First-principles data

model of the native oxide film on cobalt, wurtzite CoO(0001) with bridging OH at a surface density of 5.7 nm⁻², reaction Ru(EtCp)2 → C14H17Ru* + H* (by C-H scission, and then H2O leaves to the gas; Ru(EtCp)2 = bis(ethylcyclopentadienyl)ruthenium) at a full inhibitor layer of (dimethylamino)trimethylsilane (bound by SiMe3(NMe2) + H* → SiC3H9* + C2H7N; 2.8 per nm²), 1.40 nm² cell, gas at 10 Pa | transition-state theory on rev-vdW-DF2//r2SCAN+rVV10 (remark: not checked against measurements; from a constrained structure, not a true saddle; the highest top is that of the by-product's leaving; the true top may be higher; this method nearly closes the oxide's gap; with estimated vibrations) | log10 of the net rate per site in s⁻¹ at 150 °C, ignoring competing reactions: -28.6 | log10 of the net rate per site in s⁻¹ at 250 °C, ignoring competing reactions: -23.4 | log10 of the net rate per site in s⁻¹ at 350 °C, ignoring competing reactions: -19.8
amorphous MoO3 with 4.1 OH per nm² (a model of molybdenum's native oxide), carrying the product of MoOCl4 → MoOCl3* + Cl*, reaction MoOCl3* + H2 → MoHCl3(OH)*, 1.46 nm² cell, gas at 10 Pa | transition-state theory on optB88-vdW//r2SCAN+rVV10 (remark: not checked against measurements; one patch of a glass that a learned potential made; the precursor's own reaction is doubtful; the product can fall back, so it assumes a further step that takes 1 s; with estimated vibrations) | log10 of the net rate per site in s⁻¹ at 150 °C, ignoring competing reactions: -26.3 | log10 of the net rate per site in s⁻¹ at 250 °C, ignoring competing reactions: -23.5 | log10 of the net rate per site in s⁻¹ at 350 °C, ignoring competing reactions: -21.6 | log10 of the net rate per site in s⁻¹ at 450 °C, ignoring competing reactions: -20.3